Computed values

GGA-PBEsol predicts that the band of the O-H stretch of weakly hydrogen-bonded OH bonded to Si (the higher in wavenumber of 2 such; 2 modes per cell) at the reacting site before the step O-H* + Si(nPr)Cl3 → O-Si(nPr)Cl2* + HCl on (101)-oriented alpha-cristobalite SiO2 with 4.9 Q3 Si-OH surface sites per nm² (simulation cell of 1.6 nm²) has a mean length of the stretching bonds of 0.979 Å.